Q: What does r2SCAN+rVV10 give for the band of the Mo-F stretch of F bonded to Mo (mixed with the bend of OH bonded to two Al; the lower in wavenumber of 2 such; one mode per cell) at the reacting site after the step O-H* + MoF6 → O-MoF5* + HF on hydroxylated α-Al2O3(0001) surface with 15.3 bridging OH groups per nm² (1.4 nm² cell) (remark: the product may have lower forms)?
A: The d_avg of the bonds involved in the stretching mode is 1.891 Å and the Cartesian force constant of the bonded pair projected onto the bond axis is 18.0 eV/Å².

Task: estimate the transition-state theory on ωB97M-V//r2SCAN+rVV10 result for the reaction [C2H3O2]* + Hf(NEtMe)4 → NEtMe* + [C2H3O2]Hf(NEtMe)3* (Hf(NEtMe)4 = tetrakis(ethylmethylamido)hafnium) at a full inhibitor layer of acetic acid (bound by AcOH + OH* → C2H3O2* + H2O; 6.7 per nm²), less one molecule per cell, on amorphous HfO2 with 6.7 OH per nm² (1.19 nm² cell, gas at 10 Pa) (remark: not checked against measurements; an unconfirmed saddle; crowded by its periodic images; one patch of a glass that a learned potential made; the product can fall back, so it assumes a further step that takes 1 s; with estimated vibrations).
Answer: log10 of the net rate per site in s⁻¹ at 150 °C, for this reaction in the absence of competing ones -24.4, log10 of the net rate per site in s⁻¹ at 250 °C, for this reaction in the absence of competing ones -23.6 and log10 of the net rate per site in s⁻¹ at 350 °C, for this reaction in the absence of competing ones -23.1